Computed values

Compound, Space group, System, Functional, Work function [eV]
orthorhombic NbWB, "Cmcm, No. 63", (061) slab, r2SCAN, 4.6